Calculated properties

Crystal & Space group & Case & Functional & Remark & Result \\
\hline
Ca2V2O9 & C2/c, No. 15 & (1 1 0)-oriented surface, outermost layer 2 O, subsurface CaO2, from the bulk band edges & HSE06 & - & electron affinity 3.64 eV \\
Ni0.75Mn0.25WO4 & P2/c, No. 13 & random substitutional alloy & r2SCAN+U & - & mixing energy 3.4 meV/atom; interaction parameter 0.110 eV per shared site; net spin moment 0.00 μB/atom; density 7.74 g/cm³; volume above Vegard's law -0.1 % \\
silica & C2/c, No. 15 & (1 0 0)-oriented surface, outermost layer SiO, subsurface O & r2SCAN & - & outer atoms move out from slab middle (Si) -0.75 Å; outer atoms move out from slab middle (O) 0.32 Å \\
Ca6MnN5 & P63/mcm & (10-12) surface, ending in Ca over N, from the bulk band edges & HSE06 & - & ionization potential 2.94 eV \\
Nb2S9 & P-1, No. 2 & F-for-S substitution, 2i Wyckoff site with reduced coordinates (0.4, 0.09, 0.21) & DD-RSH-CAM & - & transition level above valence band (0/-1) 0.86 eV; transition level below conduction band (0/-1) 1.54 eV \\
Cs5Cd2Tl11 & Amm2 & (010) surface, ending in 2 Cs over 2 Tl & r2SCAN & - & work function 2.00 eV \\
SnMgCu2Te4 & I-42m, No. 121 & (0 0 1)-oriented surface, outermost layer a half-occupied layer of Cu, subsurface 2 Te, from the bulk band edges & r2SCAN+rVV10 & - & ionization potential 4.78 eV \\
B27 titanium monosilicide & - & Ni as a dilute alloying solute & r2SCAN & it replaces Si & heat of solution at saturation 1.32 eV; change of volume 0.0 Å³ per solute atom \\
InYF6 & Fm-3m, No. 225 & vacancy on the F sublattice & r2SCAN with HSE06 band edges & - & emission width at 300 K (hole capture at charge 0) 0.89 eV \\
rock-salt TiC & Fm-3m & (110) surface, ending in TiC over TiC & r2SCAN & - & outer atoms move out from slab middle (Ti) -0.15 Å; outer atoms move out from slab middle (C) -0.02 Å \\
beta-gallium oxide & - & Ti-S pair (Ti_{Ga}–S_{O}) & PBE0 & - & transition level above valence band (+3/+1) 1.67 eV; transition level above valence band (+1/0) 3.76 eV \\
4H-SiC & P63mc & Sc on C's site, site 2b at 1/3 2/3 0.44 & r2SCAN with HSE06 band edges & further charges may be stable & unpaired electrons (charge +3) 2; unpaired electrons (charge +2) 1; unpaired electrons (charge +1) 0.00; unpaired electrons (charge 0) 1 \\